PBE+SOC predicts that Ag2CuAl (Pmm2) (remark: doubtful: it includes the strain energy of another functional's geometry) has a formation energy per atom of -0.05 eV atom⁻¹.

rigid-ion Morse (force field) gives MgCoO2 (Ama2) an atomic volume of 12.6 A^3/atom.

PBE predicts that a 2D form of CrTe2 has a D(E) averaged from about 0.2 eV below to about 0.2 eV above EF of 0.539 states/eV per atom, a near-EF spin polarization of 64.04 % and a largest single-site spin moment (m_max) of 3.067 μ_B.

r²SCAN gives a 2D form of ordered W0.5Mo0.5S2 (+2% biaxial strain in its plane) (remark: without LO-TO splitting) an ω_max(Γ) of 445 cm-1.

PBE gives Mo3TaS8 (P-6m2) (remark: doubtful: it includes the strain energy of another functional's geometry) a formation energy per atom of -0.90 eV atom⁻¹.

LDA predicts that V6SbN2 (P312) has a formation energy per atom of -0.44 eV atom⁻¹.

SevenNet-l3i5 (machine-learned potential) predicts that ordered AlSb0.5As0.5 (P-4m2) has an elastic stiffness c44 of 27.44 GPa, a Poisson's ratio (Hill) of 0.328, a Vickers hardness predicted by an empirical model of 3.434 GPa, a polycrystalline P-wave velocity of 4.818 km s⁻¹, a polycrystalline transverse sound velocity of 2.439 km s⁻¹ and a Debye characteristic temperature from elastic data of 270.6 K.

PET-MAD-S 1.6 (machine-learned potential) gives ordered NbAs0.25P0.75 (Cc) (Cc order with 50% unlike pairs) a Voigt–Reuss–Hill shear modulus of 95.75 GPa, a VRH-averaged elastic modulus E of 241.0 GPa, a highest Gamma-point phonon wavenumber of the calculated cell of 379.1 cm-1 and an energy relative to the ordered C2 structure of -1.204 meV/atom.